{"compound": "P on Ru's site in amorphous Ru46W28N26", "system": "mean over sites", "method": "PBEsol on r2SCAN geometries", "remark": "not checked against measurements; a learned potential made the glass; only 1 site gave a value; sites were chosen for an easy hop of the host's atom", "barrier to jump into a neighbouring Ru vacancy [eV]": 0.65}
{"compound": "Mg_Ru substitutional defect in amorphous Ru50Ti50", "system": "mean value over the sites sampled", "method": "r2SCAN meta-GGA", "remark": "not checked against measurements; a learned potential made the glass; only 2 sites gave a value; sites were chosen for an easy hop of the host's atom", "barrier to jump into a neighbouring Ru vacancy [eV]": 0.37}
{"compound": "Nb_Ru substitutional defect in amorphous Ru50Ti50", "system": "mean value over the sites sampled", "method": "PBEsol on r2SCAN geometries", "remark": "not checked against measurements; a learned potential made the glass; only 2 sites gave a value; sites were chosen for an easy hop of the host's atom", "barrier to jump into a neighbouring Ru vacancy [eV]": 0.50}